First-principles data

According to r²SCAN, Li interstitial at the (111) coherent twin boundary in BN in F$\bar{4}$3m, no. 216 (rotational twin, charge state +1) (remark: not checked against measurements) has a minimum segregation energy over sites in the planar fault, for the side of the polar fault on which the defect has the lower energy, negative if bound to the fault of -0.635 eV. At the HSE06 on r2SCAN geometries (VASP) level, one Ti atom replacing one Si atom at the (3,1)-type single Shockley SF on (0001) in SiC in P6$_3$mc, no. 186 (4H polytype, Zhdanov stacking sequence running towards the silicon face, in the 0 charge state) (remark: not checked against measurements) shows a ΔE$_{seg}$ = E(site nearest fault plane) − E(bulk cubic site) of 0.093 eV and a segregation energy at the most favorable site near the fault (relative to the bulk cubic site, negative if bound) of -0.015 eV. At the r²SCAN level, zirconium at a substitutional gallium site at the extrinsic stacking fault on the (0001) plane in GaN in P6$_3$mc, no. 186 (charge state +1) (remark: not checked against measurements) shows a dopant segregation energy at the site closest to the fault plane, taken from the side of the polar fault with the lower dopant energy, negative values meaning segregation is favored of 0.243 eV and a dopant segregation energy at the most favorable site near the fault, taken from the side of the polar fault with the lower dopant energy, negative values meaning segregation is favored of 0.046 eV. At the PBEsol on r2SCAN geometries level, B substituting for Si at the (0001) stacking fault in TaSi$_2$ in P6$_2$22, no. 180 (fault vector 1/6[2$\bar{1}$$\bar{1}$0]) (remark: not checked against measurements) shows a segregation energy at the site closest to the fault plane (negative = bound) of 0.139 eV and a minimum segregation energy among sites near the fault, negative if attractive of -0.010 eV. At the HSE06 on r2SCAN geometries level, interstitial Li at the intrinsic stacking fault on (111) in ZnSe in F-43m (charge +1) (remark: not checked against measurements) shows a minimum segregation energy over sites in the planar fault, for the side of the polar fault on which the defect has the lower energy, negative if bound to the fault of 0.022 eV and a dopant segregation energy at the most favorable site near the fault, taken from the side of the polar fault with the lower dopant energy, negative values meaning segregation is favored of 0.007 eV. According to HSE06 on r2SCAN geometries (VASP), interstitial Cu at the I3 (T2) stacking fault on (0001) in Ge in P6$_3$/mmc, no. 194 (charge state +1) (remark: not checked against measurements; the reference site may not be converged) has a segregation energy E$_{seg}$ for the most favourable site at or adjacent to the fault (negative for binding) of 0.044 eV. According to PBEsol on r2SCAN geometries, Ga on Zr's site at the I2 stacking fault on (0001) in Zr in P63/mmc (remark: not checked against measurements) has a segregation energy at the site closest to the fault plane (negative = bound) of -0.192 eV. According to r²SCAN, Se solute atom at an Rh lattice site, coherent TB on (111), in Rh in Fm$\bar{3}$m, no. 225 (remark: not checked against measurements) has a segregation energy at the site closest to the fault plane (negative = bound) of -0.093 eV.